Calculated properties

crystal; symmetry; theory; colour CIELAB (L*); colour CIELAB (a*); colour CIELAB (b*); colour CIELAB (C*)
Zr₄SnN₃; P6₃/mmc; r2SCAN; 86; -6; 9; 11
YIrH₃; Cmcm; r2SCAN; 73; 1; 11; 11
CuZnSe₂; P3m1; r2SCAN; 32; 8; -14; 16
Au₃Zn₅; C2/m; r2SCAN; 90; -1; 0.00; 1
Ag5In2Ga4; C2/m; r2SCAN; 90; 0.00; 1; 1
hexagonal Laves phase HoMg₂; -; r2SCAN; 75; 3; -7; 7
Ba₃Zn₁₀In; Immm; r2SCAN; 86; -2; 3; 4
Mg₃Pd₇; C2/m; r2SCAN; 82; -1; 3; 3
MgZr₂Pt₂; P4/mbm; r2SCAN; 78; 1; 4; 5
Mg2IrSn; P63/mmc; r2SCAN; 75; 1; 8; 8
Sc₂CoInC; P4/mmm; r2SCAN; 76; -1; 3; 4
PbTaSe2; P-6m2; r2SCAN; 68; -2; 1; 2
SrZnBi2; I4/mmm; r2SCAN+rVV10; 71; -2; -12; 13
Sr₂RhIrZn₆; R3̄m; r2SCAN; 68; 2; -2; 3
Zr₃TiIn; Cmcm; r2SCAN; 80; 0.00; 4; 4
In3Sn2Bi2; Immm; r2SCAN+rVV10; 90; 0.00; -3; 3